Computed values

[PBEsol on HSE06 geometries] indium gallium zinc oxide (InGaZnO4) (P2/m), indium-site vacancy, Ga and Zn ordered in rows, charge -1, spin 1, on the In site with 6 O at a mean 2.19 Å, about C2h symmetry (remark: this charge is never the stable one): total spin-up minus spin-down population of the Ga atoms = -0.01 electrons, total spin-up minus spin-down population of the In atoms = -0.02 electrons, total spin-up minus spin-down population of the O atoms = 1.90 electrons, total spin-up minus spin-down population of the Zn atoms = 0.13 electrons
[optB88-vdW//r2SCAN+rVV10] SiOCH, modeled as methylated amorphous SiO2 with 2.8 Si-CH3 and 1.4 OH per nm², (1-ethyl-1,4-cyclohexadiene)(ethylbenzene)ruthenium adsorbed on a full inhibitor layer of bis(dimethylamino)dimethylsilane (bound by SiMe2(NMe2)2 + H* → SiC4H12N* + C2H7N; 0.7 per nm²), 1.45 nm² cell (remark: not checked against measurements; one patch of a glass that a learned potential made; the slab may have a lower form): adsorption energy for molecular (undissociated) adsorption, negative if favourable = -0.98 eV
[ωB97M-V//r2SCAN+rVV10] Si(111) with every top Si atom bearing a single F, etch step (*Si)3SiF + F2(g) → (*Si)2SiF2 + *SiF (F2 breaking the Si-Si back bond), 1.15 nm² cell (remark: not checked against measurements): ΔE from the separated reactants to the product = -6.97 eV
[harmonic transition-state theory on RPBE//rev-vdW-DF2] reaction Ru(CH2CHCH2)(CH2CCH2)(cod)* → Ru(CH2CHCH2)(cod)* + CH2CCH2* on Ru(0001), cod: 1,5-cyclooctadiene (remark: the barrier may be far too high, as the path may not begin at the reactant's lowest pose): lg(k_rev/s⁻¹) at 300 °C, site-normalised, unit coverages = 2.7
[HSE06] V_Si near the interface of 4H-SiC with SiO2 on both polar c-plane faces, 6.4 Å into the 4H-SiC from interface 2, the C face, (000-1), of 4H-SiC against SiO2, at a site bonded to 4 C (remark: one site in one model; the defect moves or rebonds away from this site; this method missed its lab check): E(+1/-1) − EV, with EV of amorphous SiO2 = 4.55 eV, (+1/-1) charge transition level below the CBM of amorphous SiO2 = 2.92 eV
[r²SCAN] O vacancy in a stack of amorphous HfO2 and amorphous SiO2 between TiN(001) electrodes with 1.7 more O per nm², 9.1 Å from the electrode's outer plane at interface 1 (with the amorphous HfO2) and 3.2 Å from the boundary between the oxides, in the amorphous HfO2, at a site bonded to 4 Hf, 8.6×10¹³ per cm² (remark: one site in one model): formal charge state of the defect at the electrode's EF = 0.00 e, number of electrons transferred from the defect to the electrode (Bader) = 0.02, shortest Hf-Hf distance across the vacancy = 3.07 Å
[r2SCAN+rVV10] clean (110) surface of molybdenum, MoOF4 adsorbed on a full inhibitor layer of (dimethylamino)trimethylsilane (bound by SiMe3(NMe2) → SiC5H14N* + ½ H2; 2.0 per nm²), less one molecule per cell,, 1.54 nm² cell (remark: not checked against measurements): adsorption energy for molecular (undissociated) adsorption, negative if favourable = -4.46 eV
[r²SCAN] β-Si3N4, chromium in an interstitial position (remark: this charge state isn't settled): shortest Cr–N bond length, q = -1 = 2.16 Å, shortest Cr–N bond length, q = -3 = 2.07 Å